{"compound": "LaBrClI", "space_group": "Pm, No. 6", "system": "superlattice with 3/3 periodicity", "method": "revTPSS", "remark": "doubtful: it includes the strain energy of another functional's geometry", "E_f [eV atom⁻¹]": -2.12}
{"compound": "CaLaTeSe", "space_group": "P4/mmm, No. 123", "system": "superlattice with 1/1 periodicity", "method": "PBEsol", "volume [Å3/atom]": 29.5}
{"compound": "SrHgBi", "space_group": "P63mc, No. 186", "method": "PBEsol", "near-Fermi-level density of states (DOS, window half-width ≈ 0.4 eV) [states/eV per atom]": 0.476, "elastic modulus C11 [GPa]": 53.05, "elastic modulus C12 [GPa]": 69.27, "elastic modulus C13 [GPa]": 19.09, "elastic modulus C33 [GPa]": 35.15, "elastic modulus C44 [GPa]": 18.36}
{"compound": "In4Sb", "space_group": "P-3m1", "method": "HSE06", "computed E_gap [eV]": 0.00}